Compound	Space group	System	Functional	Remark	Result	experiment
HfTiO4	P-421m	(100) surface, 9.3 Å film	LDA	-	theoretical band gap 2.94 eV	HfTiO4 (orthorhombic, Pbcn): optical gap = 3.42 eV (nanostructure, nanocrystalline sputtered film, allowed indirect transition, optical transmission)
tetragonal RhO2 (rhodium dioxide)	#136	F_O defect, 25% F	r2SCAN	doubtful: the average over energy may be far from the value at the Fermi level itself, and can even change the other way	density of states within about 0.4 eV of the Fermi level 0.500 states/eV per atom	-
Ru2PAs	Pmc21	-	PBE	-	lattice constant a 3.208 Å; lattice constant b 6.474 Å; lattice constant c 5.676 Å; density 8.679 g/cm³; mean distance to the nearest neighbour 2.330 Å; shortest distance between two atoms 2.263 Å	-
(11-20)-oriented rhombohedral TlBiSeTe surface	#160	4.4 Å film	SevenNet-l3i5 (machine-learned potential)	-	surface energy 0.14 J/m2	-
monoclinic HfPtS4	#10	sheet, 3 layers	LDA	-	ionization potential 6.20 eV	-
rhombohedral Ag (silver)	#166	-	PBEsol	-	density of states within about 0.2 eV of the Fermi level 0.282 states/eV per atom; mean Fermi velocity 13.19 10⁵ m/s	-
(010)-oriented monoclinic La3LuO6 surface	#8	3.8 Å film	r2SCAN	-	electron affinity 1.13 eV	-
1T-PtSe2	P-3m1	Cl substituting for Se, 1 in 18	PBE+D3(BJ)	-	lattice constant a 3.766 Å; lattice constant c 4.864 Å; mean distance from the doped site to its 3 nearest neighbours 2.593 Å; change in volume per atom 0.536 %	-
trigonal ordered In0.5Ga0.5N	#156	In_Ga^{0} defect, 36-atom cell	PBEsol	-	mean outward shift of the defect site's first shell of neighbours 0.151 Å; largest shift of a host atom 0.154 Å	-
Na2LiRh3O6	C2/m	(010) surface, 4.7 Å film	r2SCAN	-	work function 3.65 eV	-
4H-SiC	P63mc	neutral F interstitial, 32-atom cell	PBEsol	-	theoretical widest gap near the Fermi level 2.001 eV; theoretical gap between filled and empty levels 0.000 eV	undoped SiC (4H, P63mc): band gap = 3.2 eV (298 K)
SnSTe	P3m1	sheet, 3 layers	r2SCAN+rVV10	-	theoretical band gap 0.00 eV	-